DFT results

Compound; Space group; Theory; Remark; Highest zone-center phonon [cm-1]
rhombohedral YTlO3; R32; SevenNet-0 (machine-learned potential); without LO-TO splitting; 519